Computed values

Q: What does DFT (r2SCAN) give for the (211) surface of Gd2Ti2O7 in Fd-3m?
A: The surface energy is 1.56 J/m2.